Calculated properties

crystal, case, theory, remark, result
isolated neutral Mg–Sb atom pair, "lowest state identified, negative values mean the antimony end is negative", scalar-relativistic r2SCAN, -, dipole moment (1.2 Å apart) -1.78 D; dipole moment (1.3 Å apart) -2.08 D; dipole moment (1.4 Å apart) -2.42 D; dipole moment (1.5 Å apart) -2.81 D; dipole moment (1.6 Å apart) -2.41 D; dipole moment (1.8 Å apart) -3.30 D
amorphous GaZnO_x (Ga/Zn = 5/1), "O atom (bonded to 2 Ga and 1 Zn; 2.77 Å from the defect) at an O vacancy (charge 0; the missing O was bonded to 3 Ga; nearest metals Ga at 1.5 Å, Ga at 1.9 Å, Ga at 2.5 Å, Ga at 3.1 Å and Ga at 3.5 Å)", r2SCAN meta-GGA, such values missed their lab check; a learned potential made the glass, quadrupole coupling C_Q of ¹⁷O -4.82 MHz; field-gradient asymmetry η 0.73
the gas-phase reaction Sc(iBu)3 → Sc(iBu)2 + iBu, -, ωB97M-V//PBE0-D3(BJ), not checked against measurements, bond dissociation enthalpy at 298 K 297.5 kJ/mol; Gibbs energy of reaction at 298 K and 1 bar 238 kJ/mol; Gibbs energy of reaction at 500 K and 1 bar 195 kJ/mol; Gibbs energy of reaction at 700 K and 1 bar 153 kJ/mol
M-phase (P21/c) HfO2 (010) film with 6 layers of metal ions and vacuum on both sides, H2O uptake: 4 per 26 Å² per face, r2SCAN+rVV10, not checked against measurements; some molecules are loosely bound and turn easily; sensitive to the arrangement of H; the k-mesh can miss a band edge, ionisation energy (mean of both faces) 5.69 eV; electron affinity (mean of both faces) 0.99 eV; calculated band gap (counting any surface states) 4.70 eV